compound; system; theory; remark; molecular adsorption energy (negative if bound) [eV]
amorphous SiO2 with 4.1 OH per nm²; "tricarbonyl(trimethylenemethane)ruthenium adsorbed on a full inhibitor layer of (tert-butyl)(dimethylamino)dimethylsilane (bound by SiMe2(tBu)(NMe2) + H* → SiC6H15* + C2H7N; 2.1 per nm²), less one molecule per cell,, 1.45 nm² cell"; ωB97M-V//r²SCAN+rVV10; "not checked against measurements; one patch of a glass that a learned potential made; the slab has a lower form"; -0.75